Calculated properties

Q: What does PBEsol ΔSCF on r2SCAN+rVV10 geometries give for a Si atom (in Cl4HOSi2; bonded to 3 Cl and Si) of the adsorbed product of the step O-Si(SiCl3)Cl2* + H2O → O-Si(SiCl3)Cl(OH)* + HCl (earlier: Si2Cl6 binds at O-H and loses Cl as HCl; SiCl3 = trichlorosilyl) on amorphous SiO2 with a surface OH density of 4.1 nm⁻² (0.69 nm⁻² coverage) (remark: not checked against measurements; one small patch, and a learned potential made the glass; the surface is metastable, as it has a lower form; the product may have lower forms)?
A: The core-level Si 2p3/2 binding-energy shift (relative to Si bonded to 3 Cl and Si in gaseous Si2Cl6) is -0.69 eV.